When monoclinic Bi3Tl3Se2STe3 [Cm, no. 8] is calculated with PBEsol, the heat of formation is -0.34 eV/atom.